| crystal | space group | method | average volume per atom [Å³ per atom] |
|---|---|---|---|
| ordered Hg₀.₅Zn₀.₅Se | Cm, no. 8 | WC | 26.2 |